{"compound": "intermetallic Pt2Co5Al7", "space_group": "P2/m, No. 10", "method": "SevenNet-l3i5 (machine-learned potential)", "ΔEf [eV/atom]": -0.74}
{"compound": "Ba3ScSn2O9", "space_group": "P-3m1", "system": "F substituting for O (next to 2 Sn), 1 in 18", "method": "r2SCAN", "length of lattice vector a [angstrom]": 5.867, "unit-cell parameter c [angstrom]": 7.201, "⟨dNN⟩ (dopant site, 2-fold coordination) [angstrom]": 2.271, "atomic volume change ΔΩ/Ω0 [%]": 0.344}
{"compound": "Rb2SrSe2O8", "space_group": "R-3m, No. 166", "method": "HSE06", "length of lattice vector a [angstrom]": 5.822, "unit-cell parameter c [angstrom]": 22.10, "crystal density [g cm⁻³]": 4.181, "mean nearest-neighbor separation [angstrom]": 1.888, "mean separation ⟨d⟩ between rubidium and its 10 closest neighbors [angstrom]": 3.042}
{"compound": "platinum tin phosphide Pt5SnP", "space_group": "P4/mmm, No. 123", "method": "HSE06", "DOS within ~0.4 eV of EF [states/eV per atom]": 0.278}